{"formula": "unsupported (110) nanosheet comprising 6 cationic layers of t-HfO2 (P42/nmc)", "case": "reference cell for hkl: 3.6 × 3.6 × 5.2 Å, adsorbate loading per face: 1 HCl per 26 Å²", "xc": "LDA on r2SCAN+rVV10 geometries", "remark": "not checked against measurements; the film left that phase as it relaxed, and what it became depends on the search", "surface excess energy per unit area relative to the parent crystal and gaseous HCl at 0 K, averaged over both sides [J/m²]": 0.214, "energy with respect to the bulk monoclinic (P21/c) phase and isolated HCl at 0 K [meV per cation]": 172.3}